First-principles data

[HSE06 hybrid DFT] N2OSiTi (Cc, no. 9), neutral N vacancy defect (Vac_N) (next to 2 Si and 1 Ti), 30-atom supercell: calculated largest spacing between adjacent energy levels near the Fermi level = 1.730 eV, calculated energy gap between occupied and unoccupied states = 1.348 eV, total spin magnetic moment of the cell = 1 μ_B, largest atomic spin magnetic moment = 0.355 μ_B
[WC] AlB2-type tantalum diboride, Nb-on-Ta substitution (Nb_Ta), Nb doping level: 12.5%: density of states N(E) averaged over approximately EF ± 0.4 eV = 0.315 states/eV per atom